Formula, Case, Theory, Remark, Stable charge state at the Si VBM [e], Thermodynamically stable charge state for E_F at the Si CBM [e]
O vacancy complexed with added hydrogen near the interface of an Al₂O₃ film with its Si(001) substrate, "0.2 Å into the amorphous Al2O3 from interface 1, the upper (001) face of Si against Al2O3", HSE, one site in one model; shallow levels aren't counted; its depth differs with its charge, 1, -1